CdCu3SnSiO8 (R3m), -2% biaxial strain in the (0001) plane by DFT-PBEsol (remark: doubtful: the gap is so narrow that the bands may be inverted) => hole effective mass (harmonic mean over directions) 1.857 m_e
AlGa6P3As4 (R3m), -3% uniaxial strain along [11-20] by AM05 => hole effective mass (harmonic mean over directions) 0.178 m_e
OsSb2 (Pnnm), +2% uniaxial strain along [100] by DFT (LDA) (remark: doubtful: the gap is so narrow that the bands may be inverted) => hole effective mass (harmonic mean over directions) 0.415 m_e
ordered SrHf0.5Ti0.5O3 (Pmm2), +1.5% biaxial strain in the (001) plane by SCAN => hole effective mass (harmonic mean over directions) 1.435 m_e
TaK3O8 (I-42m), +1.5% biaxial strain in the (001) plane, other dimensions held by r2SCAN+D3(BJ)-ATM => hole effective mass (harmonic mean over directions) 4.044 m_e, strain energy Es 2.444 meV per atom, mean in-plane normal stress in the tension-positive convention 1.677 GPa
GaAlN2 (Pmn21), +3% biaxial strain in the (100) plane, other dimensions held by PW91 => hole effective mass (harmonic mean over directions) 0.550 m_e
sodium lanthanum titanate (Fm-3m) by DFT-PBE (remark: doubtful) => hole effective mass (harmonic mean over directions) 1.370 m_e
Zn4CdMgO6 (P2/m), +1.6% biaxial strain in the (001) plane, other dimensions held by DFT-PBE (remark: doubtful) => hole effective mass (harmonic mean over directions) 0.762 m_e
ordered In0.2Al0.8P0.5Sb0.5 (Cm), +4.5% uniaxial strain along [010] by mBJ => hole effective mass (harmonic mean over directions) 0.414 m_e
CdPbS2O6 (Pm), +1.5% biaxial strain in the (001) plane, other dimensions held by revPBE => hole effective mass (harmonic mean over directions) 1.562 m_e
Pb4MgS3Se2 (Cm), +4.5% shear strain between [001] and [010] by mBJ => hole effective mass (harmonic mean over directions) 0.279 m_e
ordered Ge1.5Si1.5N4 (Cc), -1% biaxial strain in the (100) plane by r2SCAN+D3(BJ)-ATM (remark: doubtful) => hole effective mass (harmonic mean over directions) 1.459 m_e
magnesium metasilicate (C2/m) by RPBE => hole effective mass (harmonic mean over directions) 2.622 m_e
manganese(II) titanate (Imma) by PBEsol+U (remark: not the ground state; doubtful) => hole effective mass (harmonic mean over directions) 3.863 m_e
SnS2 (I-42d) by DFT-PBEsol => hole effective mass (harmonic mean over directions) 0.557 m_e, Hill shear modulus 7.21 GPa, aggregate Young's modulus Y (VRH) 18.09 GPa, second-order elastic constant C11 22.69 GPa, second-order elastic constant C12 1.01 GPa
hafnium orthosilicate (P321) by DFT-r2SCAN => hole effective mass (harmonic mean over directions) 1.540 m_e
ordered Sn0.5Ge0.5S0.5Se0.5, two-dimensional structure, -1% uniaxial strain along a shortest lattice vector by WC => hole effective mass (harmonic mean over directions) 0.212 m_e
ordered NaBr0.75Cl0.25 (Pm-3m), -1% biaxial strain in the (001) plane by DFT-r2SCAN => hole effective mass (harmonic mean over directions) 1.070 m_e, strain energy Es 1.135 meV per atom, mean in-plane normal stress in the tension-positive convention -0.646 GPa
ordered NaTa0.5Nb0.5O3 (R3) by DFT-PBEsol (remark: doubtful) => hole effective mass (harmonic mean over directions) 4.726 m_e
ordered K0.5Li0.5TaO3 (R3), +3% uniaxial strain along [0001] by DFT (LDA) (remark: doubtful) => hole effective mass (harmonic mean over directions) 1.777 m_e
CdHgZnSe3 (Cm) by DFT-r2SCAN => hole effective mass (harmonic mean over directions) 0.149 m_e
Al3InN4 (Pm-3m) by DFT-PBE (remark: doubtful) => hole effective mass (harmonic mean over directions) 0.416 m_e
HfGeSiO6 (P2) by DFT-r2SCAN (remark: doubtful) => hole effective mass (harmonic mean over directions) 2.586 m_e
ordered BaHf0.5Zr0.5O3 (P4/mmm), at 6 GPa by DFT-PBEsol (remark: doubtful) => hole effective mass (harmonic mean over directions) 1.182 m_e
AuSbSSe (R3m), at 3 GPa by rSCAN => hole effective mass (harmonic mean over directions) 0.559 m_e
Ga4PAs3 (I-42m), -4.5% biaxial strain in the (001) plane, other dimensions held by DFT-PBE => hole effective mass (harmonic mean over directions) 0.140 m_e, strain energy Es 49.85 meV per atom, mean in-plane normal stress in the tension-positive convention -8.373 GPa
zinc-blende cuprous chloride by GFN1-xTB (tight binding) => hole effective mass (harmonic mean over directions) 2.407 m_e [experiment: hole mass = 2.01 m_e (from emission band temperature shift, exciton-electron collision emission)]
ordered Hf0.5Zr0.25Ti0.25O2 (P-42m) by DFT-PBE (remark: doubtful) => hole effective mass (harmonic mean over directions) 2.442 m_e
SnGeSi2O8 (C2), +0.8% uniaxial strain along [100] by DFT-r2SCAN => hole effective mass (harmonic mean over directions) 3.393 m_e
ScY2AsN4 (Pmm2) by DFT-PBE (remark: doubtful: the gap is so narrow that the bands may be inverted) => hole effective mass (harmonic mean over directions) 0.213 m_e
HfTi3O8 (C2/m), +1.5% shear strain between [100] and [010] by optB88-vdW => hole effective mass (harmonic mean over directions) 2.464 m_e, strain energy Es 0.882 meV per atom, shear component of the stress tensor 1.704 GPa
ordered Rb0.5Li0.5TaO3 (Fm-3m), at 10 GPa by AM05 (remark: doubtful) => hole effective mass (harmonic mean over directions) 1.438 m_e